Calculated properties

According to r2SCAN on r2SCAN+rVV10 geometries, an O atom (in C4H12NO3Si; bonded to O and Si; accepting an H bond from O) of the adsorbed product of the step O-SiH2(NEt2)* + O3 → O-SiH(NEt2)(OOOH)* (earlier: SiH2(NEt2)2 binds at O-H and loses NEt2 as HNEt2) on α-cristobalite SiO2(101) with 4.9 single silanols per nm² (coverage 0.61 per nm²) (remark: the product may have lower forms; less sure, as electrons probably drifted into a level that the hole pulls down) has a Bader charge on core-ionised O, counting the hole's positive charge of -0.53 e and a Bader electron gain ΔN of the adsorbate in response to core ionization (overestimates the transferred charge) of 0.13.